DFT results

| compound | symmetry | system | functional | remark | result |
|---|---|---|---|---|---|
| tetragonal Co4NiIn5 | P4/mmm, no. 123 | (110) facet, t_film = 6.5 Å | HSE06 hybrid DFT | doubtful | electron work function 4.18 eV |
| orthorhombic MgMnSn4 | Fmmm, no. 69 | neutral interstitial Mn, 24-atom simulation cell | DFT (PBEsol) | - | D(E) averaged from about 0.4 eV below to about 0.4 eV above EF 0.531 states/eV per atom; spin polarisation near the Fermi level 2.07 %; total spin magnetic moment of the cell 2.171 Bohr magnetons; largest atomic spin magnetic moment 2.523 Bohr magnetons |
| A15 Ti3Ir | Pm-3n | Pd substituting for Ti, 1 in 24 | DFT (PBEsol) | - | ΔE_sub -0.68 eV |
| tetragonal RbIn4I5 | I4/m, no. 87 | (100) facet, t_film = 10.9 Å | r²SCAN+SOC | - | ionization potential (IP) 4.90 eV |